Calculated properties

vacancy-ordered double perovskite Cs$_2$SnCl$_6$ (111), t$_{film}$ = 17.9 Å | DFT-r2SCAN | IP 7.12 eV
SnPtSe$_4$ (P2$_1$/m), 2D slab, 1 monolayer | DFT (LDA) | IP 5.71 eV
Bi$_2$O$_2$Se (101) (I4/mmm), t$_{film}$ = 11.1 Å | DFT-PBEsol | IP 4.61 eV; vs measured: Bi2O2Se (I4/mmm): ionisation energy = 5.1 eV (n-type, valence band level)
In2TeS (Pmn21), (110) surface, 7.8 Å film | TPSS | IP 5.43 eV
CdHgZnTe$_3$ (010) (Imm2), t$_{film}$ = 6.9 Å | HSE06@PBE | IP 5.54 eV
α-KHF$_2$ (100) (I4/mcm), t$_{film}$ = 11.2 Å | DFT-r2SCAN | IP 8.67 eV
BiSbSTe$_2$ (R3m), 2D slab, 1 monolayer | PBE+D3(BJ) (remark: doubtful) | IP 4.89 eV
BaLiTeF (100) (P4/nmm), t$_{film}$ = 8.9 Å | rSCAN | IP 4.10 eV
Al$_2$NP (11-20) (P3m1), t$_{film}$ = 3.5 Å | DFT-HSE06 | IP 6.38 eV
α-GeTe (11-20) (R3m), t$_{film}$ = 16.6 Å | DFT (LDA) | IP 4.88 eV
BN, film with its surfaces parallel to the (10-10) planes, ~9 Å thick | SCAN | IP 6.60 eV
chalcopyrite MgSnAs2 (I-42d), (110) surface, 4.3 Å film | DFT-r2SCAN | IP 5.68 eV
Ca$_2$NH (10-10) (P-3m1), t$_{film}$ = 9.0 Å | DFT-PBEsol | IP 2.58 eV
TlSe (101) (I4/mcm), t$_{film}$ = 7.8 Å | DFT (LDA) (remark: doubtful: the cells may differ in a second way, such as a distortion that only some of them made, so their differences needn't come from the stated change) | IP 4.99 eV
Na2ReI4Br2, sheet | DFT-HSE06 | IP 7.09 eV
ordered Ga$_{0.6}$Al$_{0.4}$Sb, film with its surfaces parallel to the (11-20) planes, t$_{film}$ ≈ 9 Å, surface ∥ parent {110}_cubic, outermost Sb → As | PW91 | IP 4.77 eV